r2SCAN+rVV10 run on unsupported 6-cation-layer ZrO₂ (001) slab cleaved from the monoclinic P21/c phase, 2×1, no adsorbates, 2 Sc_Zr + 1 V_O / 54 Å², dopants mid-film (remark: not checked against measurements; the doped film is only metastable) finished: mean CN_eff(Sc) = 5.55, average Sc bond length = 2.093 Å, mean net atomic charge of Sc from Bader analysis = 2.08 e, shortest Sc–Sc distance = 3.87 Å, shortest Sc–vacancy distance d(Sc–V_O) = 2.16 Å, mean bond-vector change far from the dopant atoms = 0.16 Å